Computed values

We ran PBEsol ΔSCF on r2SCAN+rVV10 geometries on a surface Sn atom (bonded to 5 O, and to O of the adsorbate; 1.9 Å below the adsorbate-free surface's top heavy atom) beside the adsorbed product of the step OH* + AcOH → OAc* + H2O on hydroxylated rutile SnO2(110), with 4.7 terminal OH and 4.7 bridging OH per nm² (coverage 0.78 per nm²) (remark: its lab check passed, but had no case like this; the product may have lower forms) and found that its Sn 3d5/2 BE shift from the substrate signal is 0.23 eV.